Simulation summary

DFT-PBEsol run on UZr₂O₆ (space group C2/m) finished: mean distance from the Zr site to its 6 nearest neighbours = 2.095 Å
r²SCAN+rVV10 run on ZrSnSSe₃ (space group Cm) finished: mean distance from the Zr site to its 6 nearest neighbours = 2.686 Å
r²SCAN+D3(BJ) run on Zr₃Se₄Te₂ (space group C2/m) finished: mean distance from the Zr site to its 6 nearest neighbours = 2.761 Å
HSE06+D3 run on Hf2Zr2S5Se3 (space group Pm) finished: mean distance from the Zr site to its 6 nearest neighbours = 2.606 Å